First-principles data

Calculations on a (211)-oriented TlPd₃O₄ surface (No. 225) with r2SCAN (remark: may be polar) yield a surface energy of 1.44 J/m2.
Calculations on MgAl2Se4 (R-3m) with r2SCAN yield a bulk modulus of 27 GPa.